DFT results

| Crystal | Symmetry | System | Functional | Result |
|---|---|---|---|---|
| AgIn3P2Se2 | P-4m2 | - | MACE-MPA-0 (machine-learned potential) | average volume per atom 27.8 Å3/atom |
| Al3PAs2 | Imm2 | +3% (001) biaxial strain | DFT (r2SCAN) | elastic strain energy 14.71 meV atom⁻¹; mean in-plane stress σ_∥ (positive = tensile) 3.461 GPa |